First-principles data

RuCo2PtAl4 (space group R-3m), (11-20) surface plane, 4.1 Å film / r2SCAN meta-GGA (remark: doubtful) / work function 4.8 eV
cobalt(II) selenide (CoSe) (space group R-3m), two-dimensional crystal, 1 layer / rVV10 / work function 4.5 eV
BaRuV2O8 (space group P-3m1), (10-10) surface, 14.3 Å film / DFT (PBEsol) / work function 4.4 eV
IrPdGe2 (space group Pmn21), (100) surface, 10.9 Å film / optB88-vdW / work function 4.7 eV